the reaction Al(CH3)3Cl* + Rh(PF3)2* → Rh(CH3)(PF3)2* + Al(CH3)2Cl* on Rh(211)
functional: harmonic transition-state theory on optB88-vdW//rev-vdW-DF2
remark: the same calculation in rev-vdW-DF2 missed its lab check on barriers; only an estimate, as no saddle converged
lg(k_rev/s⁻¹) at 300 °C, site-normalised, unit coverages: -4.3